Simulation summary

rigid-ion Morse (force field) gives BaSr2O3 [P-3m1] ([0001] axis strained uniaxially by -2%) a minimum optical phonon frequency ω_min at the Γ point (imaginary modes negative) of 91.30 cm⁻¹. PET-OMAD-S (machine-learned potential) gives AlB2-type MgB2 [P6/mmm] (+3% uniaxial strain along [1-100]) a minimum optical phonon frequency ω_min at the Γ point (imaginary modes negative) of 308.0 cm⁻¹. EAM (force field) gives hexagonal close-packed Zr (+1% (10-10) biaxial strain) a minimum optical phonon frequency ω_min at the Γ point (imaginary modes negative) of 85.36 cm⁻¹. optB88-vdW predicts that InBSb2 [R3m] has a minimum optical phonon frequency ω_min at the Γ point (imaginary modes negative) of 38.38 cm⁻¹. GFN1-xTB (tight binding) gives Ga7N2P3As2 [Cm] a minimum optical phonon frequency ω_min at the Γ point (imaginary modes negative) of 56.85 cm⁻¹. PET-MAD-S 1.6 (machine-learned potential) predicts that Li2BiPF12 [P-1] has a minimum optical phonon frequency ω_min at the Γ point (imaginary modes negative) of 68.93 cm⁻¹. r2SCAN+D3(BJ) gives AgNO2 [Imm2] a minimum optical phonon frequency ω_min at the Γ point (imaginary modes negative) of 38.29 cm⁻¹. PBE+D3(BJ) predicts that MoWS4 [P-6m2] (-0.5% biaxial strain in the (0001) plane) has a minimum optical phonon frequency ω_min at the Γ point (imaginary modes negative) of 33.12 cm⁻¹.